Task: estimate the RPBE on rescaled r2SCAN geometries result for an unsupported 1.24-nm-thick nanosheet with (010) faces, made of titanium disilicide (TiSi2) (space group Fddd) (a < b < c, 18 atomic layers thick, both surfaces Si-terminated and cut 0.72 Å above the next Ti layer, ordered N adlayer of 4.9 atoms/nm² on the top surface, transport along [10-1] at 300 K) (remark: not checked against measurements; partly reconstructed from the ideal cut).
Answer: G_ball/W (ΔEF = -0.2 eV) 6.05 G₀/nm, G_ball/W (ΔEF = -0.1 eV) 5.67 G₀/nm, G_ball/W (ΔEF = +0.1 eV) 5.85 G₀/nm and G_ball/W (ΔEF = +0.2 eV) 6.12 G₀/nm